Computed values

crystal	system	method	remark	quadrupole coupling C_Q of ¹⁷O [MHz]	field-gradient asymmetry η
amorphous InGaZnO4 of low density (5.53 g/cm³)	O atom (bonded to 2 In, 1 Ga and 1 Zn; 3.68 Å from the defect) at interstitial H (charge -1; as a hydroxyl; nearest metals In at 2.6 Å, Ga at 2.6 Å, Ga at 3.1 Å, In at 3.3 Å and Ga at 3.4 Å)	r2SCAN meta-GGA	such values missed their lab check; a learned potential made the glass; metals trap two of the electrons, and in HSE06 such forms are almost never as stable as charge +1	-2.26	0.32